DFT results

single interstitial Bi atom in a-Ru50Ti50, relaxation started from the biggest holes in the network, averaged over sites
functional: r2SCAN meta-GGA
remark: not checked against measurements; a learned potential made the glass; other atoms move most in some hops
solution energy at the easiest hop's saddle (against bulk Bi): 2.20 eV

C diffusion along the Σ9 (221)[1-10] STGB in fcc Ir
functional: DFT (PBEsol)
remark: the same calculation in r2SCAN missed its lab check
migration barrier of the interstitial C (along [1-10]): 0.61 eV
migration barrier of the interstitial C (along [11-4]): 2.45 eV

ZrSiO4 (space group I41/amd), Rh on Si's site, with the pure elements as reservoirs
functional: HSE06 hybrid DFT
remark: an unsure finite-size correction; a hybrid suits this metal reservoir poorly; not checked against measurements
formation energy with Fermi level at valence band top (charge -5): 33.79 eV

reaction NH* + O* → OH* + N* on Al/Cu-terminated θ-CuAl2(101)
functional: harmonic transition-state theory on rev-vdW-DF2
remark: this method missed its lab check on barriers; the surface itself rearranges; a lower minimum than the products' lies just after the saddle
log10 of the backward rate constant in s⁻¹ (300 °C, per site at unit coverages): 7.4

reaction MoH2Cp2* + O* → MoH2(cyclo[CCHCHCHCH])(Cp)* + OH* on Mo(321) precovered with 10.8 O per nm², supercell area of 1.67 nm²
functional: optB88-vdW//rev-vdW-DF2
remark: the same calculation in rev-vdW-DF2 missed its lab check on clean surfaces' barriers; the barrier may be far too high, as the path may not begin at the reactant's lowest pose; the clean surface's cell may differ in width; it binds differently on the clean surface
energy of the transition state less that on the clean surface, both relative to the gas: 3.46 eV

elemental silicon-I, gold–sodium defect pair (Au_Si–Na_i), total spin moment of 0 μB in the 0 charge state and 1 μB in the -1 charge state, with a metastable structure in the 0 charge state
functional: HISS
remark: the spin is unsure; this method missed its lab check
transition level above valence band (0/-1): 0.84 eV
transition level below conduction band (0/-1): 0.58 eV

first transition state in the aqueous cleavage of the Si-Si bond of SiH(OH)-Si on an edge of a ten-atom cage cut from silicon and capped with H, as on a (100) face (a cluster model of silicon) by water (helped by H3PO4), 3 further explicit waters, etchant at 1 mol/L, associative path; at this point: Si-O forms and 2 H transfers
functional: B3LYP-D4/C-PCM
Si-Si distance (bond to the leaving group): 2.491 Å
magnitude of the imaginary frequency: 342 cm-1
Si-O distance (forming bond): 1.915 Å
angle between the forming bond and the bond to the leaving group: 171 degrees

a-InGaZnO (In:Ga:Zn = 1:1:2), O atom (bonded to 1 In, 1 Ga and 2 Zn; to 1 In, 1 Ga and 1 Zn without the defect; 2.58 Å from the defect) at an O vacancy holding one H (charge -1; as H on metal; the missing O was bonded to 1 Ga and 2 Zn; nearest metals Zn at 1.6 Å, Ga at 1.7 Å, Zn at 2.1 Å, Zn at 3.2 Å and Ga at 3.3 Å)
functional: LAK on r²SCAN geometries
remark: such values missed their lab check; a learned potential made the glass; it may ionize in a larger cell; metals trap two of the electrons, and in HSE06 such forms are almost never as stable as charge +1; the sign means little, as η is near 1
quadrupole coupling C_Q of ¹⁷O: -2.96 MHz

zinc-blende ZnS, silver–chlorine defect pair (Ag_Zn–Cl_S), ground-state structure at each charge state q
functional: DD-r²SCAN
remark: not checked against measurements
relaxation volume (charge 0): 12.2 Å³
slope of the formation energy with tensile biaxial strain in the (001) plane (charge 0): -49 meV/%
slope of the formation energy with tensile strain under uniaxial stress along [110] (charge 0, minimum over orientations): -30 meV/%
slope of the formation energy with tensile strain under uniaxial stress along [110] (charge 0, maximum over orientations): -20 meV/%

single silver adatom supported on monolayer SnS2 in the 1T phase
functional: DFT (PBEsol)
remark: the same calculation in r2SCAN+rVV10 missed its lab check on metal adatoms
adsorption energy from the free atom (negative if bound): -1.939 eV

4H-carborundum, boron–carbon defect pair (B_Si–C_Si), 4H polytype, charge 0, spin 1/2, on the quasi-cubic site of Si and the quasi-cubic site of Si, about C1 symmetry, nucleus: B with 3 C at 1.64 Å, part of the defect, 2.64 Å from the atom with the most spin
functional: HSE06 hybrid DFT
remark: in a test radical the isotropic part was over 25% off the all-electron value
isotropic ¹¹B hyperfine coupling a: 2.32 MHz
axial ¹¹B hyperfine coupling b (A∥ = a + 2b): 1.45 MHz

reaction TiCpCl3* → TiCpCl2* + Cl* on Si-terminated C54-TiSi2(111) precovered with 17.6 Ti per nm², supercell area of 1.36 nm²
functional: harmonic transition-state theory on RPBE//rev-vdW-DF2
remark: may be too fast, as any rise to the separated fragments isn't counted
log10 of the reaction probability per collision from the gas (300 °C): 0.0

zinc-blende ZnSe (space group F-43m), Au on Zn's site, in its lowest form at each charge
functional: DD-r²SCAN
remark: not checked against measurements
relaxation volume (charge +1, Fermi level at the valence band top): 7.6 Å³
relaxation volume (charge +1, Fermi level at the conduction band bottom): 18.8 Å³
slope of the formation energy with tensile biaxial strain in the (001) plane (charge +1, Fermi level at the valence band top, minimum over orientations): -58 meV/%
slope of the formation energy with tensile biaxial strain in the (001) plane (charge +1, Fermi level at the valence band top, maximum over orientations): -10 meV/%
slope of the formation energy with tensile strain under uniaxial stress along [110] (charge +1, Fermi level at the valence band top, minimum over orientations): -59 meV/%
slope of the formation energy with tensile strain under uniaxial stress along [110] (charge +1, Fermi level at the valence band top, maximum over orientations): 0 meV/%

CH3OH adsorbed on Al/Ru-terminated RuAl(110)
functional: r²SCAN+rVV10//rev-vdW-DF2
remark: the same calculation in rev-vdW-DF2 missed its lab check; the slab's lower magnetic state isn't used
adsorption energy (negative if bound): -0.82 eV
formation energy (against CH4(g), H2O(g) and H2(g)): 0.46 eV

A-type lanthanum sesquioxide, nitrogen–nitrogen defect pair (N_O–N_O), charge +3, spin 1/2, on the O site with 4 La at a mean 2.39 Å and the O site with 4 La at a mean 2.39 Å, about Ci symmetry, nucleus: O with 4 La at 2.37 to 2.45 Å, 2.86 Å from the atom with the most spin, mean of 2 alike
functional: r²SCAN on HSE06 geometries
remark: in a test radical the isotropic part was over 25% off the all-electron value
isotropic ¹⁷O hyperfine coupling a: -3.66 MHz
axial ¹⁷O hyperfine coupling b (A∥ = a + 2b): -2.01 MHz

hydroxylated rutile SnO2(110), with 4.7 terminal OH and 4.7 bridging OH per nm², ordered monolayer of the silanetriol C10H7F17O3Si (O-H* + R-Si(OH)3 → O-Si(OH)2R* + H2O, R = 1H,1H,2H,2H-perfluorodecyl), coverage 2.33 molecules nm⁻², 1 per surface cell
functional: r²SCAN+rVV10 on rev-vdW-DF2 geometries
remark: this kind of calculation missed its lab check; sensitive to the slab's thickness; such changes were mostly too negative; the silanes aren't cross-linked
change in work function on coating (the step in the vacuum level, with no band bending): 1.41 eV